Compound, Symmetry, Functional, Result
ErGa₄Ti₂, I4/mmm, DFT (r2SCAN), ⟨μ_spin(Ti)⟩ including induced moments 0.88 μ_B
Mg5TiPd6, Cmmm, DFT (r2SCAN), bare conduction-electron plasma energy E_p 4.64 eV; smallest principal Drude plasma energy ħω_p 3.36 eV; energy of the lowest-lying plasmon 7.98 eV; plasmonic figure of merit −ε′/ε″ at 633 nm 0.68; total solar absorptance of an opaque surface 33 %; daylight transmission at 10 nm thickness 30 %
Na3AcO3, Pm-3m, r²SCAN shifted to the HSE06 gap + spin-orbit coupling, direct absorption coefficient at 589 nm 1.4 per μm; limiting efficiency of a 0.5-micrometre-thick solar cell based on the direct absorption spectrum 25.3 %
C₈H₂₁NO₃Se, P1̄, r²SCAN+rVV10, electron band mass 12.00 m0
Ag5ScF8, C2, DFT (r2SCAN), density of states effective mass for electrons 0.54 m0; N_c at 300 K 9.9e+18 per cm³; energy separation between the two lowest conduction bands 3.35 eV; effective hole mass 20 m0; m_dh* 14 m0; N_V (300 K) 1.3e+21 per cm³
cesium hexabromoselenate, Fm3̄m, r²SCAN+rVV10, electron band mass 0.42 m0
Eu₂NiO₄, I4/mmm, hybrid DFT (HSE06), max. abs. magnetic moment per Eu atom (within atomic spheres) 6.03 μ_B; max. abs. magnetic moment per Ni atom (within atomic spheres) 1.47 μ_B; max. abs. magnetic moment per O atom (within atomic spheres) 0.11 μ_B
Cs₃O₆Rb₂Re, C2/m, DFT (r2SCAN), calculated min. direct gap 2.70 eV; calculated band gap including spin-orbit coupling 2.62 eV